Simulation summary

Q: What does DFT (PBEsol) give for GeSiB5 (C2)?
A: The net magnetic moment μ is 0.00 μB per atom.

Task: estimate the r²SCAN+U+rVV10 result for the (010) surface of Li2V4O11 (P-1) (remark: perhaps lowered by a distortion).
Answer: surface energy per unit area 0.29 J/m^2

Q: What does r2SCAN meta-GGA give for wolframite indium orthoniobate?
A: The density is 6.22 g/cc, the decomposition energy ΔEd (compound minus competing phases) is -54 meV per atom and the crystal binding energy relative to isolated atoms is 5.85 eV atom⁻¹.

Task: estimate the r2SCAN meta-GGA result for Mg₂Cr₈Ir₄Pd₉Ag (No. 123).
Answer: largest atom-resolved magnetic moment 2.96 μ_B and ferromagnetic stabilization energy relative to the lowest competing magnetic order -271 meV per magnetic atom

Q: What does r2SCAN meta-GGA give for a (210)-oriented surface of B20 iron monogermanide?
A: The workfunction is 4.53 eV.

Q: What does r2SCAN meta-GGA give for LiMo₃B₈ (No. 12)?
A: The E_f is -0.39 eV atom⁻¹.

Q: What does HSE06 with spin-orbit coupling give for cubic antiperovskite Mg₃SbN?
A: The ΔEg (smallest vertical gap minus band gap, HSE06 with SOC) is 0.12 eV and the spin–orbit lowering of the HSE06 gap Eg is 0.17 eV.

Task: estimate the r2SCAN meta-GGA result for interstitial H in Ni2GaAl (Fm-3m) (remark: in a cell of 16 atoms).
Answer: binding energy (BE) of one additional H atom -0.90 eV and relaxation volume Ω_rel of an interstitial hydrogen atom 3.8 Å3